{"formula": "BPSG with an atomic ratio B:P:Si = 3:2:14 (modeled as Si28B6P4O75)", "case": "one NH3 molecule, at the diffusion bottleneck of one supercell, ring containing 8 Si, 1 B, 2 P and 11 O, centred 2.25 Å from the nearest atom of the undistorted network, closest approach H···O 2.10 Å", "xc": "r2SCAN+rVV10", "remark": "not checked against measurements; the glass is a bond-switching model; the barrier is only a lower bound for its path; a lower path may be missing", "bottleneck energy of the easiest permeation path through the glass, relative to the permeant in vacuum [eV]": 0.08, "Ea for diffusion (highest transition state on the easiest route through the glass vs. the most stable site) [eV]": 1.55, "zero-point contribution to the permeation barrier [eV]": 0.08}
{"formula": "amorphous SiO2", "case": "one Ar atom, at one cell's bottleneck, in a ring of 8 Si and 8 O atoms, centred 2.03 Å from the nearest atom of the undisturbed glass, closest contact Ar to O 2.62 Å", "xc": "r2SCAN on r2SCAN+rVV10 geometries", "remark": "not checked against measurements; a learned potential made the glass", "bottleneck energy of the easiest permeation path through the glass, relative to the permeant in vacuum [eV]": 1.38, "Ea for diffusion (highest transition state on the easiest route through the glass vs. the most stable site) [eV]": 1.48}
{"formula": "non-crystalline HfO2", "case": "one N2 molecule", "xc": "PBE0-D3(BJ) on r2SCAN+rVV10 geometries", "remark": "not checked against measurements; a learned potential made the glass; for the intact gas, which may also react with the glass; in some cells the gas reacts beyond the saddle, or a lower path may be missing, or the gas is partly an ion, which semilocal DFT favours, or the gas only turns or shifts at the saddle", "gas permeation barrier, taken as the maximum insertion energy along the easiest path through the glass with respect to the free gas (median of 5 supercells) [eV]": 5.03, "median diffusion barrier over 5 cells (highest point on the lowest-barrier path through the glass, relative to the lowest-energy site) [eV]": 3.33}
{"formula": "a-SiCN:H with 21 at.% H (modeled as Si46N32C26H28)", "case": "one Kr atom, site: bottleneck of one cell, ring atoms: 11 Si, 5 C, 6 N, center to nearest atom of undisturbed glass: 1.73 Å, closest contact: Kr–H 2.34 Å", "xc": "r2SCAN on r2SCAN+rVV10 geometries", "remark": "not checked against measurements; the glass is a bond-switching model", "bottleneck energy of the easiest permeation path through the glass, relative to the permeant in vacuum [eV]": 1.44}
{"formula": "organosilicate glass (SiCOH) with one methyl group to three Si (modelled as Si30C10O55H30)", "case": "one Cl2 molecule, at one cell's bottleneck, in a ring of 9 Si and 9 O atoms, centred 2.11 Å from the nearest atom of the undisturbed glass, closest contact Cl to O 2.58 Å", "xc": "PBE0-D3(BJ) on r2SCAN+rVV10 geometries", "remark": "not checked against measurements; the glass is a bond-switching model; a lower path may be missing", "bottleneck energy of the easiest permeation path through the glass, relative to the permeant in vacuum [eV]": 0.96, "Ea for diffusion (highest transition state on the easiest route through the glass vs. the most stable site) [eV]": 1.44}
{"formula": "Si32C16O48H32 supercell representing OSG (SiCOH) with one CH2 bridge per three oxygen bridges", "case": "one HF molecule, site: bottleneck of one cell, ring atoms: 9 Si, 3 C, 6 O, center to nearest atom of undisturbed glass: 1.52 Å, closest contact: F–H 2.17 Å", "xc": "r2SCAN+rVV10", "remark": "not checked against measurements; the glass is a bond-switching model", "bottleneck energy of the easiest permeation path through the glass, relative to the permeant in vacuum [eV]": -0.16, "Ea for diffusion (highest transition state on the easiest route through the glass vs. the most stable site) [eV]": 0.44, "zero-point contribution to the permeation barrier [eV]": 0.04}
{"formula": "OSG (SiCOH) with two methyl groups per three Si atoms (modeled as Si27C18O45H54)", "case": "one Ar atom, at one supercell's bottleneck, with a closest Ar–H contact of 2.74 Å and its centre 1.8 Å from the nearest atom of the empty host", "xc": "r2SCAN+rVV10", "remark": "not checked against measurements; the glass is a bond-switching model", "bottleneck energy of the easiest permeation path through the glass, relative to the permeant in vacuum [eV]": 0.09, "Ea for diffusion (highest transition state on the easiest route through the glass vs. the most stable site) [eV]": 0.33, "zero-point contribution to the permeation barrier [eV]": 0.01}
{"formula": "phosphosilicate glass (PSG) with P:Si = 1:8 (Si32P4O74 model)", "case": "one N2 molecule", "xc": "r2SCAN on r2SCAN+rVV10 geometries", "remark": "not checked against measurements; the glass is a bond-switching model", "gas permeation barrier, taken as the maximum insertion energy along the easiest path through the glass with respect to the free gas (median of 5 supercells) [eV]": 1.07, "median diffusion barrier over 5 cells (highest point on the lowest-barrier path through the glass, relative to the lowest-energy site) [eV]": 1.13}
{"formula": "FSG dielectric (SiOF) with [F] = 7 at.% (Si36F8O68)", "case": "one Kr atom, passing through a ring of 11 Si and 11 O at one periodic cell's bottleneck, centred 2.11 Å from the nearest atom of the undisturbed structure, closest contact 2.88 Å between Kr of the gas and O of the glass", "xc": "r2SCAN+rVV10", "remark": "not checked against measurements; the glass is a bond-switching model", "bottleneck energy of the easiest permeation path through the glass, relative to the permeant in vacuum [eV]": 0.92, "Ea for diffusion (highest transition state on the easiest route through the glass vs. the most stable site) [eV]": 1.20, "zero-point contribution to the permeation barrier [eV]": 0.01}
{"formula": "amorphous silicon oxycarbide with 9% C and no H (modelled as Si42C10O64)", "case": "one He atom, at one cell's bottleneck, in a ring of 10 Si, 1 C and 9 O atoms, centred 2.34 Å from the nearest atom of the undisturbed glass, closest contact He to O 2.38 Å", "xc": "r2SCAN+rVV10", "remark": "not checked against measurements; the glass is a bond-switching model", "bottleneck energy of the easiest permeation path through the glass, relative to the permeant in vacuum [eV]": 0.12, "Ea for diffusion (highest transition state on the easiest route through the glass vs. the most stable site) [eV]": 0.16, "zero-point contribution to the permeation barrier [eV]": 0.03}
{"formula": "non-crystalline Ga2O3", "case": "one He atom", "xc": "rev-vdW-DF2 on r2SCAN+rVV10 geometries", "remark": "not checked against measurements; a learned potential made the glass", "gas permeation barrier, taken as the maximum insertion energy along the easiest path through the glass with respect to the free gas (median of 5 supercells) [eV]": 1.46, "median diffusion barrier over 5 cells (highest point on the lowest-barrier path through the glass, relative to the lowest-energy site) [eV]": 1.26}
{"formula": "amorphous SiN:H network in which H makes up 20% of the atoms (Si44N62H26 cell)", "case": "one H2 molecule, bottleneck aperture in one simulation box, ringed by 6 Si and 6 N atoms, centered 1.72 Å from the closest atom of the empty glass, 1.76 Å H-to-H closest contact", "xc": "r2SCAN on r2SCAN+rVV10 geometries", "remark": "not checked against measurements; the glass is a bond-switching model", "bottleneck energy of the easiest permeation path through the glass, relative to the permeant in vacuum [eV]": 1.59, "Ea for diffusion (highest transition state on the easiest route through the glass vs. the most stable site) [eV]": 1.53}
{"formula": "amorphous Si40O40N18C10H14 cell representing SiOCN with 11 at.% H", "case": "one CO molecule, at one cell's bottleneck, in a ring of 11 Si, 1 C, 3 N and 7 O atoms, centred 2.24 Å from the nearest atom of the undisturbed glass, closest contact C to H 2.34 Å", "xc": "r2SCAN on r2SCAN+rVV10 geometries", "remark": "not checked against measurements; the glass is a bond-switching model; for the intact gas, which may also react with the glass", "bottleneck energy of the easiest permeation path through the glass, relative to the permeant in vacuum [eV]": 0.33, "Ea for diffusion (highest transition state on the easiest route through the glass vs. the most stable site) [eV]": 0.47}
{"formula": "a-C:H with 36 at.% H (modeled as C96H54)", "case": "one triplet O2 molecule, bottleneck in one amorphous cell, ringed by 23 C atoms, centred 1.54 Å from the closest atom of the unperturbed matrix, shortest contact d(O–H) = 2.02 Å", "xc": "r2SCAN on r2SCAN+rVV10 geometries", "remark": "not checked against measurements; the glass is a bond-switching model; the search can miss sites where the gas takes an electron or reacts; the top is approximate, as no saddle converged", "bottleneck energy of the easiest permeation path through the glass, relative to the permeant in vacuum [eV]": 1.55, "Ea for diffusion (highest transition state on the easiest route through the glass vs. the most stable site) [eV]": 1.29}
{"formula": "hydrogenated amorphous silicon carbide (SiC:H) with 42% H (modelled as Si40C44H60)", "case": "one Xe atom, at one cell's bottleneck, centred 1.59 Å from the nearest atom of the undisturbed glass, closest contact Xe to H 2.15 Å", "xc": "rev-vdW-DF2 on r2SCAN+rVV10 geometries", "remark": "not checked against measurements; the glass is a bond-switching model", "bottleneck energy of the easiest permeation path through the glass, relative to the permeant in vacuum [eV]": 2.97, "Ea for diffusion (highest transition state on the easiest route through the glass vs. the most stable site) [eV]": 2.32}
{"formula": "amorphous SiO2 (OH/Si = 1/6, modeled as Si36O75H6)", "case": "one triplet O2 molecule, permeation bottleneck of one glass cell, within a ring comprising 10 silicon and 10 oxygen atoms, nearest atom of the undisturbed matrix 2.28 Å from the centre, shortest contact 2.58 Å, O to O", "xc": "rev-vdW-DF2 on r2SCAN+rVV10 geometries", "remark": "not checked against measurements; the glass is a bond-switching model; the search can miss sites where the gas takes an electron or reacts", "bottleneck energy of the easiest permeation path through the glass, relative to the permeant in vacuum [eV]": 0.37, "Ea for diffusion (highest transition state on the easiest route through the glass vs. the most stable site) [eV]": 0.61}